Q: What does PBE0-1/3 give for Co4As2P2SeS3 [P1]?
A: The calculated band gap is 3.10 eV.

Q: What does LAK give for Hf4N [Pm-3m]?
A: The calculated band gap is 0.00 eV.

Q: What does HSEsol give for tetragonal Mg2Ir2P [P4/mbm]?
A: The calculated band gap is 0.00 eV.

Q: What does DFT-r2SCAN give for tetragonal AgZn2GaTe4 [I-42m]?
A: The calculated band gap is 1.21 eV.

Q: What does DFT-HSE06 give for trigonal MgZn2Se3 [P3m1]?
A: The calculated band gap is 2.64 eV.

Q: What does DD-r2SCANH give for triclinic Pb2Hg4Se3S3 [P1] (+2% equibiaxial strain in (001))?
A: The calculated band gap is 2.04 eV.

Task: estimate the DFT-PBEsol result for rhombohedral WRu3C4 [R3m].
Answer: calculated band gap 0.00 eV

Task: estimate the PBEsol+D3 result for CsHgBrCl2 [P21/m].
Answer: calculated band gap 2.73 eV

Q: What does r2SCAN+D3(BJ) give for TiTe3 [P21/m] (at 4 GPa)?
A: The calculated band gap is 0.00 eV.

Q: What does DFT-PBEsol give for wurtzite gallium mononitride [P63mc] (+1% equibiaxial strain in (11-20))?
A: The calculated band gap is 1.70 eV.
Experiment gives unstrained GaN (hexagonal, P63mc) a band gap of 3.5 eV (0 K).

Q: What does HSEsol+SOC give for orthorhombic Pb3Ge5 [Amm2] (+0.75% equibiaxial strain in (010))?
A: The calculated band gap is 0.00 eV.

Q: What does revM06 give for Al4S4TeSe [Imm2]?
A: The calculated band gap is 5.10 eV.

Task: estimate the DFT-HSE06 result for CsInCl2 [C2/c] (on the lattice of CsInBr2).
Answer: calculated band gap 3.54 eV

Q: What does SCAN give for hexagonal NaAgLiSb [P63mc] (-1% equibiaxial strain in (0001))?
A: The calculated band gap is 0.00 eV.

Q: What does DFT-r2SCAN give for tetragonal HfZr2Ru3 [P4/mmm] (ε_[001] = -1.5%, uniaxial)?
A: The calculated band gap is 0.00 eV.

Q: What does r2SCAN+rVV10 give for LiZnPO4 [I-4]?
A: The calculated band gap is 4.86 eV.

Task: estimate the DFT-HSE06 result for Ba3P2O2Se6 [P-3m1] (-1.5% biaxial strain in the (0001) plane).
Answer: calculated band gap 1.92 eV

Q: What does DFT-HSE06 give for In4AlAs4Sb [R3m]?
A: The calculated band gap is 0.00 eV.

Task: estimate the HSE12s result for SrAuH3 [R3m].
Answer: calculated band gap 1.41 eV

Q: What does r2SCAN+SOC give for monoclinic Ag2CuSiSSe3 [Cm]?
A: The calculated band gap is 0.00 eV.

Task: estimate the HSE06+D3(BJ) result for trigonal AlPGeS [P3m1].
Answer: calculated band gap 1.23 eV

Q: What does r2SCAN+rVV10 give for Sb4SeTe5 [R-3m]?
A: The calculated band gap is 0.21 eV.

Task: estimate the M05 result for rhombohedral HgAlPSe [R3m].
Answer: calculated band gap 2.61 eV

Task: estimate the DFT (LDA) result for orthorhombic AgCuO2 [Pmmm].
Answer: calculated band gap 0.00 eV